DFT results

We ran DFT-r2SCAN on the (201) surface of YOF [Pnma] (ending in OF over O) and found that its position of filled surface states above the valence band edge is 0.56 eV, its unoccupied surface-state depth (Ec − Ess) is 0.32 eV and its isotropic surface stress f (tensile positive) is 2.7 N/m. When a dilute Cu solute in ZrSn2 [Fddd] is calculated with DFT-r2SCAN (remark: it replaces Sn), the dissolution enthalpy under solute-saturated conditions is 1.24 eV and the solute misfit volume is -6.2 Å³ per solute atom.